First-principles data

Meep, on r2SCAN gives NdCd6 intermetallic [P4/mmm] a wire-grid polarizer extinction ratio at 193 nm of 2.2 dB and a WGP transmittance at 193 nm of 24 %.

r²SCAN predicts that Mg7Pd2Ga2 intermetallic [C2/m] has a magnetization M of 0.00 μB per atom.